Calculations on Rb2NiF5 (P4/mmm) with r2SCAN yield a calculated least direct gap of 1.35 eV. With HSE06, we obtain for KI3 (potassium triiodide) (Amm2) a calculated least direct gap of 1.45 eV.